DFT results

LiTa4Os5 (space group C2/m) by r2SCAN → net magnetization 0.00 μB per atom
Pb2Sc7N6 (space group P-6m2) by r²SCAN+rVV10 → net magnetization 0.00 μB per atom
Bi4Ta3IO16 (space group P1) by r²SCAN+rVV10 → net magnetization 0.00 μB per atom
carborundum (space group Pm-3n) by r²SCAN+rVV10 → net magnetization 0.00 μB per atom